First-principles data

compound  symmetry  theory  bulk modulus B [GPa]
CsK2Ac3Te6  C2/m, #12  PET-MAD-S 1.6 (machine-learned potential)  25
Li2AcBSe2S2  Fmm2  PET-OMat-S+D3(BJ) (machine-learned potential)  63
CuAlBr4  I-4, #82  LDA+U  17
TiPdCu  I4mm, #107  PBEsol  175